DFT results

Crystal & Space group & System & Functional & Remark & Substitution energy E$_{sub}$ [eV] \\
\hline
ordered Si$_{0.125}$Ge$_{0.875}$ & Amm2 & substitutional Al impurity at the Ge site (site 4 of 5), on 1 of 28 sublattice sites & LDA & doubtful: it includes the strain energy of another functional's geometry & 0.20 \\
scandium gallium aluminum sulfide (ScGaAl$_{2}$S$_{6}$) & R3 & substitutional Pb impurity at the Al site (site 2 of 2), on 1 of 6 sublattice sites & LDA & doubtful: it includes the strain energy of another functional's geometry & 3.05 \\
kesterite SnNiCu$_{2}$Se$_{4}$ & - & substitutional Bi impurity at the Sn site, on 1 of 4 sublattice sites & PET-OMat-S (machine-learned potential) & - & 0.66 \\
chalcopyrite NaPN2 & I-42d & Si substituting for P, 1 in 8 & PBEsol & - & 0.84 \\
Ta2NbWAl12 & Pmmm & Ge substituting for Al (site 1 of 6), 1 in 24 & PBE & doubtful: it includes the strain energy of another functional's geometry & 0.88 \\
TiSnS3Se & P3m1 & V substituting for Ti, 1 in 4 & SevenNet-0 (machine-learned potential) & doubtful: it includes the strain energy of another functional's geometry & 1.52 \\
ruthenium germanide (RuGe) & Pm-3m & substitutional Pt impurity at the Ru site, on 1 of 16 sublattice sites & r2SCAN & doubtful & 0.47 \\
ordered Zr$_{0.5}$Ti$_{0.5}$Se$_{2}$ & - & substitutional Cl impurity at the Se site (next to 2 Ti and 1 Zr) in a sheet, on 1 of 24 sublattice sites & PET-OMat-S (machine-learned potential) & - & -1.18 \\